r²SCAN + SOC gives Nb3Si2 (P4/mbm) (r2SCAN structure) a vF (Fermi-surface average) of 4.31 ×10⁵ m/s.
r²SCAN + SOC gives Zr2Be17 (R-3m, no. 166) (structure optimized with r2SCAN) a vF (Fermi-surface average) of 6.55 ×10⁵ m/s.
r2SCAN meta-GGA predicts that ZrPdSb (Pnma, no. 62) (r2SCAN cell and atomic positions, with c > a > b) has a vF (Fermi-surface average) of 3.56 ×10⁵ m/s.
r2SCAN meta-GGA gives Y2Au2In (P4/mbm, no. 127) (structure optimized with r2SCAN) a vF (Fermi-surface average) of 5.19 ×10⁵ m/s.
r²SCAN + SOC gives ZrBi (Cmcm) (r2SCAN structure, axes a < b < c) a vF (Fermi-surface average) of 2.43 ×10⁵ m/s.
HSE06 hybrid DFT gives MgPt5As (P4/mmm, no. 123) (structure optimized with r2SCAN) a vF (Fermi-surface average) of 7.59 ×10⁵ m/s.
r²SCAN + SOC predicts that KAu4Sn2 (I-4c2, no. 120) (structure optimized with r2SCAN) has a vF (Fermi-surface average) of 8.02 ×10⁵ m/s.
r²SCAN + SOC gives C14 TaCr2 (structure optimized with r2SCAN) a vF (Fermi-surface average) of 2.67 ×10⁵ m/s.